| formula | symmetry | method | result |
|---|---|---|---|
| Al2As2InN | P3m1 | PET-OMAD-S (machine-learned potential) | VRH shear modulus G 35.77 GPa; Hill Young's modulus EH 93.28 GPa; elastic constant C11 137.0 GPa; elastic constant C12 53.31 GPa; elastic constant C13 44.13 GPa; elastic constant C33 156.5 GPa |
| AsIn2O8Ta | Cmmm | SevenNet-l3i5 (machine-learned potential) | VRH shear modulus G 76.42 GPa; Hill Young's modulus EH 199.6 GPa; νH 0.306; longitudinal wave speed cL in a polycrystal 6.247 km s⁻¹; transverse sound velocity vt of the polycrystalline aggregate 3.305 km s⁻¹; Debye temperature (elastic) 478.6 K |
| AsBIn3P3 | Amm2 | PET-MAD-S 1.6 (machine-learned potential) | VRH shear modulus G 36.90 GPa; Hill Young's modulus EH 94.60 GPa; νH 0.282; HV (empirical estimate) 5.572 GPa; longitudinal wave speed cL in a polycrystal 5.002 km s⁻¹; transverse sound velocity vt of the polycrystalline aggregate 2.757 km s⁻¹ |
| CaGa2O4 (calcium gallium oxide) | Fd-3m | PET-MAD-S 1.6 (machine-learned potential) | VRH shear modulus G 45.53 GPa; Hill Young's modulus EH 124.7 GPa; elastic constant C11 184.7 GPa; elastic constant C12 147.2 GPa; elastic constant C44 81.13 GPa; highest Gamma-point phonon wavenumber of the calculated cell 704.6 1/cm |
| Hg2SSeTeZn | P2_1 | r2SCAN | VRH shear modulus G 18.01 GPa; Hill Young's modulus EH 48.50 GPa; νH 0.346; longitudinal wave speed cL in a polycrystal 3.294 km s⁻¹; transverse sound velocity vt of the polycrystalline aggregate 1.597 km s⁻¹ |
| TaW2N3 (tantalum tungsten nitride) | R32 | PET-OMat-S (machine-learned potential) | VRH shear modulus G 163.9 GPa; Hill Young's modulus EH 424.3 GPa; elastic constant C11 600.5 GPa; elastic constant C12 203.7 GPa; elastic constant C13 231.4 GPa; elastic constant C33 564.7 GPa |
| AlAsGa4Sb4 | I-4m2 | MACE-MPA-0 (machine-learned potential) | VRH shear modulus G 26.27 GPa; Hill Young's modulus EH 67.26 GPa; elastic constant C11 92.05 GPa; elastic constant C12 20.36 GPa; elastic constant C13 40.40 GPa; elastic constant C33 72.44 GPa |
| zinc-blende Si0.5Ge0.5 | - | r2SCAN | VRH shear modulus G 64.31 GPa; Hill Young's modulus EH 154.0 GPa; elastic constant C11 149.0 GPa; elastic constant C12 52.78 GPa; elastic constant C44 78.08 GPa |
| GaAl5P6 (gallium aluminum phosphide) | Pmm2 | PET-OMAD-S (machine-learned potential) | VRH shear modulus G 42.94 GPa; Hill Young's modulus EH 109.7 GPa; νH 0.277; HV (empirical estimate) 6.484 GPa; longitudinal wave speed cL in a polycrystal 7.255 km s⁻¹; transverse sound velocity vt of the polycrystalline aggregate 4.027 km s⁻¹ |
| Na2HfF6 (sodium hafnium fluoride) | P-62m | PET-MAD-S 1.6 (machine-learned potential) | VRH shear modulus G 34.16 GPa; Hill Young's modulus EH 88.68 GPa; elastic constant C11 116.1 GPa; elastic constant C12 57.41 GPa; elastic constant C13 35.79 GPa; elastic constant C33 171.5 GPa |
| InKMoO8W | P3m1 | PBEsol | VRH shear modulus G 15.91 GPa; Hill Young's modulus EH 40.83 GPa; highest Gamma-point phonon wavenumber of the calculated cell 995.1 1/cm; mixing enthalpy with respect to P-3m1 KInMo2O8 and P-3m1 KInW2O8 0.105 meV atom⁻¹; νH 0.283; longitudinal wave speed cL in a polycrystal 3.477 km s⁻¹ |
| Ag3TaSe4 (silver tantalum selenide) | P-43m | PET-OMat-S (machine-learned potential) | VRH shear modulus G 13.17 GPa; Hill Young's modulus EH 32.25 GPa; elastic constant C11 41.66 GPa; elastic constant C12 8.47 GPa; elastic constant C44 11.27 GPa; νH 0.225 |
| LuWN3 (lutetium tungsten nitride) | Pm | PET-MAD-S 1.6 (machine-learned potential) | VRH shear modulus G 55.13 GPa; Hill Young's modulus EH 144.2 GPa; νH 0.308; longitudinal wave speed cL in a polycrystal 4.668 km s⁻¹; transverse sound velocity vt of the polycrystalline aggregate 2.460 km s⁻¹; Debye temperature (elastic) 334.9 K |
| Zr3Pt6Fe2Co | C2/m | PET-OMat-S (machine-learned potential) | VRH shear modulus G 95.93 GPa; Hill Young's modulus EH 243.1 GPa; νH 0.267; longitudinal wave speed cL in a polycrystal 4.586 km s⁻¹; transverse sound velocity vt of the polycrystalline aggregate 2.584 km s⁻¹; Debye temperature (elastic) 342.9 K |
| LaYSe4 | C2/m | HISS | VRH shear modulus G 22.66 GPa; Hill Young's modulus EH 60.52 GPa; highest Gamma-point phonon wavenumber of the calculated cell 310.8 1/cm; νH 0.335; longitudinal wave speed cL in a polycrystal 4.151 km s⁻¹; transverse sound velocity vt of the polycrystalline aggregate 2.066 km s⁻¹ |
| AsAu2Ba4P | P2/m | PBEsol | VRH shear modulus G 14.26 GPa; Hill Young's modulus EH 36.74 GPa; νH 0.288; longitudinal wave speed cL in a polycrystal 2.789 km s⁻¹; transverse sound velocity vt of the polycrystalline aggregate 1.521 km s⁻¹ |
| As2Ga5N2Sb | R3m | PBEsol | VRH shear modulus G 29.67 GPa; Hill Young's modulus EH 79.14 GPa; elastic constant C11 109.8 GPa; elastic constant C12 67.73 GPa; elastic constant C13 49.00 GPa; elastic constant C33 168.2 GPa |
| Pb2CdSnTe4 (lead cadmium tin telluride) | R3m | PBEsol | VRH shear modulus G 19.35 GPa; Hill Young's modulus EH 51.19 GPa; elastic constant C11 74.22 GPa; elastic constant C12 33.42 GPa; elastic constant C13 38.20 GPa; elastic constant C33 65.18 GPa |
| CsKPdCl4 (cesium potassium palladium chloride) | Pmmm | PBEsol | VRH shear modulus G 6.96 GPa; Hill Young's modulus EH 17.67 GPa; νH 0.269; longitudinal wave speed cL in a polycrystal 2.671 km s⁻¹; transverse sound velocity vt of the polycrystalline aggregate 1.502 km s⁻¹ |
| Cr4N | Cmmm | MACE-MPA-0 (machine-learned potential) | VRH shear modulus G 99.33 GPa; Hill Young's modulus EH 264.1 GPa; νH 0.329; longitudinal wave speed cL in a polycrystal 7.427 km s⁻¹; transverse sound velocity vt of the polycrystalline aggregate 3.747 km s⁻¹; Debye temperature (elastic) 572.6 K |
| LuMn2Sb2 (lutetium manganese antimonide) | P-3m1 | MACE-MPA-0 (machine-learned potential) | VRH shear modulus G 13.33 GPa; Hill Young's modulus EH 36.85 GPa; νH 0.382; longitudinal wave speed cL in a polycrystal 3.036 km s⁻¹; transverse sound velocity vt of the polycrystalline aggregate 1.326 km s⁻¹; Debye temperature (elastic) 156.4 K |
| Ba6BiBr3Sb2 | C2/m | SevenNet-0 (machine-learned potential) | VRH shear modulus G 16.12 GPa; Hill Young's modulus EH 42.65 GPa; highest Gamma-point phonon wavenumber of the calculated cell 135.6 1/cm; mixing enthalpy with respect to R-3m Ba2SbBr and R-3m Ba2BiBr 0.154 meV atom⁻¹; νH 0.323; longitudinal wave speed cL in a polycrystal 3.515 km s⁻¹ |
| MoNi2Al3 intermetallic | P4/mmm | PET-OMat-S (machine-learned potential) | VRH shear modulus G 67.90 GPa; Hill Young's modulus EH 179.6 GPa; elastic constant C11 234.0 GPa; elastic constant C12 137.9 GPa; elastic constant C13 147.5 GPa; elastic constant C33 192.4 GPa |
| TaNb3AsP3 | Pmm2 | PET-OMat-S (machine-learned potential) | VRH shear modulus G 102.3 GPa; Hill Young's modulus EH 258.8 GPa; νH 0.266; longitudinal wave speed cL in a polycrystal 6.375 km s⁻¹; transverse sound velocity vt of the polycrystalline aggregate 3.602 km s⁻¹; Debye temperature (elastic) 468.3 K |
| HgHfI6 (mercury hafnium iodide) | R-3 | SevenNet-0+D3(BJ) (machine-learned potential) | VRH shear modulus G 5.04 GPa; Hill Young's modulus EH 14.11 GPa; elastic constant C11 32.00 GPa; elastic constant C12 20.15 GPa; elastic constant C13 17.50 GPa; elastic constant C33 36.41 GPa |
| Ag3Au3NbS8Ta | C222 | PET-MAD-S 1.6 (machine-learned potential) | VRH shear modulus G 13.91 GPa; Hill Young's modulus EH 35.64 GPa; highest Gamma-point phonon wavenumber of the calculated cell 396.3 1/cm; mixing enthalpy with respect to P-4m2 Ag6TaNbS8 and P-4m2 Au6TaNbS8 -4.814 meV atom⁻¹; νH 0.281; longitudinal wave speed cL in a polycrystal 2.856 km s⁻¹ |
| ordered HgS0.4Se0.6 | Imm2 | Stillinger-Weber (force field) | VRH shear modulus G 20.76 GPa; Hill Young's modulus EH 55.62 GPa; νH 0.339; longitudinal wave speed cL in a polycrystal 3.256 km s⁻¹; transverse sound velocity vt of the polycrystalline aggregate 1.606 km s⁻¹; Debye temperature (elastic) 179.2 K |
| AgAsCl6Fr2 | Fm-3m | PET-MAD-S 1.6+D3(BJ) (machine-learned potential) | VRH shear modulus G 17.52 GPa; Hill Young's modulus EH 45.29 GPa; elastic constant C11 65.87 GPa; elastic constant C12 21.65 GPa; elastic constant C44 14.99 GPa; νH 0.293 |
| Pd3PtAg4 | C222 | EAM (force field) | VRH shear modulus G 43.48 GPa; Hill Young's modulus EH 119.4 GPa; highest Gamma-point phonon wavenumber of the calculated cell 206.8 1/cm; mixing enthalpy with respect to I41/amd PdAg and I41/amd PtAg 21.11 meV atom⁻¹; νH 0.373; longitudinal wave speed cL in a polycrystal 4.122 km s⁻¹ |
| Co3Ga3Mn3Nb2Ta | Imm2 | r2SCAN | VRH shear modulus G 124.6 GPa; Hill Young's modulus EH 315.8 GPa; highest Gamma-point phonon wavenumber of the calculated cell 294.2 1/cm; mixing enthalpy with respect to F-43m TaMnCoGa and F-43m NbMnCoGa -0.133 meV atom⁻¹; νH 0.267; longitudinal wave speed cL in a polycrystal 6.295 km s⁻¹ |
| LaHfBiO6 (lanthanum hafnium bismuth oxide) | P312 | SevenNet-l3i5 (machine-learned potential) | VRH shear modulus G 44.66 GPa; Hill Young's modulus EH 118.6 GPa; elastic constant C11 214.7 GPa; elastic constant C12 117.3 GPa; elastic constant C13 82.13 GPa; elastic constant C33 116.4 GPa |
| KO5SbZr | C2/c | SevenNet-l3i5 (machine-learned potential) | VRH shear modulus G 28.08 GPa; Hill Young's modulus EH 74.03 GPa; νH 0.318; longitudinal wave speed cL in a polycrystal 5.019 km s⁻¹; transverse sound velocity vt of the polycrystalline aggregate 2.592 km s⁻¹; Debye temperature (elastic) 339.4 K |